{"compound": "dangling bond of N3≡Ga• type near the SiO2 interface with both polar faces of Al0.25Ga0.75N", "system": "0.6 Å into the Al0.25Ga0.75N from interface 1, the metal face, (0001), of Al0.25Ga0.75N against SiO2, total charge 0, reaction: Ga• + H2 → Ga-H + H", "method": "r2SCAN meta-GGA", "remark": "one path at one site in one model; the H2 is bound to the site; the released atom ends up bonded, not free; only H's modes are counted; not checked against measurements", "zero-point energy of the transition state minus that of the reactant state, with hydrogen [eV]": -0.170, "ΔZPE of the forward barrier for D [eV]": -0.121, "ΔE_ZPE,rev (H) [eV]": -0.217, "ZPE correction to the reverse activation energy (D) [eV]": -0.153, "zero-point energy contribution to ΔE of reaction, with hydrogen [eV]": 0.046, "difference in zero-point energy between products and reactants, with deuterium [eV]": 0.033}
{"compound": "host Ga-O bond close to the interface of an amorphous Al2O3 film on amorphous In3GaZn2O8", "system": "0.4 Å into the amorphous Al2O3 from interface 1, total charge 0, reaction: Ga-O + NH3 → Ga-NH2 + H-O", "method": "r2SCAN meta-GGA", "remark": "one path at one site in one model; a doubtful saddle; no saddle lies above both ends; the products have a lower arrangement; only H's modes are counted; not checked against measurements", "zero-point energy of the transition state minus that of the reactant state, with hydrogen [eV]": -0.035, "ΔZPE of the forward barrier for D [eV]": -0.024, "ΔE_ZPE,rev (H) [eV]": 0.000, "ZPE correction to the reverse activation energy (D) [eV]": 0.000, "zero-point energy contribution to ΔE of reaction, with hydrogen [eV]": -0.035, "difference in zero-point energy between products and reactants, with deuterium [eV]": -0.024}